Computed values

When HF2⁻ attack on Si(SiH3)3-H (a cluster representing silicon) with Si–H cleavage in water (6 further explicit waters, etchant at 1 mol/L, associative path) is calculated with ωB97M-V/SMD//B3LYP-D4 (remark: this method missed its lab check), the activation free energy at 25 °C (largest rise from the reactants or any earlier minimum) is 104.4 kJ mol⁻¹, the log₁₀(k_TST/s⁻¹) per bond (25 °C, [etchant] = 1 M) is -5.5 and the log k2 (Eyring, per bond, k2 in M⁻¹ s⁻¹, 25 °C, infinite dilution) is -5.5.
We ran RPBE on r2SCAN geometries on one impact of a neutral 5 eV Cl atom on self-standing graphene sheet (incident along the normal, aimed at a point 0.1 Å from the highest C atom, on a line that passes 0.10 Å from C at the top and 1.36 Å from C at the top, slab at 0 K, at the moment of the greatest force on the projectile) (remark: not checked against measurements; one trajectory, not a mean) and found that its relative potential energy (reference: substrate at rest, projectile far from the surface) is 3.35 eV.